Computed values

Within PET-OMAD-S (machine-learned potential), Mg3Cd2ZnTe6 (P-4m2, no. 115) ([001] axis strained uniaxially by +1.5%) is found to have a cell volume per atom of 32.8 Å3/atom. Within DFT-PBEsol, Y3Sc3Al2N8 (R3m, no. 160) is found to have an E_f of -1.66 eV/atom. Within r2SCAN+SOC, In2BAl2P5 (I-4m2) is found to have an E_f of -0.33 eV/atom. KAlTe2 (Cccm, no. 66) was studied in PBEsol+D3, where its calculated bandgap energy equals 1.60 eV. Within DFT (r2SCAN), OsSn2 (I4/mcm, no. 140) ([100] axis strained uniaxially by -1.5%) is found to have a DOS near E_F (about ±0.2 eV) of 0.671 states/eV per atom, an E(ε) − E(0) of 2.736 meV/atom and a longitudinal stress in uniaxial tension (+) or compression (−) of -3.221 GPa. Within DFT-PBEsol, Sc4FeZn (P4/mmm, no. 123) is found to have a density ρ of 4.388 g/cc, a mean nearest-neighbor separation of 2.739 Å, a lattice parameter along the a axis of 3.163 Å, a unit-cell parameter c of 11.39 Å and an average distance from the Sc site to the atoms in its nearest-neighbour shell of 3.088 Å. Within optB88-vdW, PtIr2Si2 (P-3m1, no. 164) is found to have a DOS near E_F (about ±0.2 eV) of 0.546 states/eV per atom. ScAgSe2 (P-3m1, no. 164) (+0.75% (10-10) biaxial strain) was studied in mBJ, where its hole eff. mass (directional harmonic avg.) equals 0.371 m_e.